First-principles data

Mg5Zr (P-62m) by r2SCAN → formation energy 0.13 eV/atom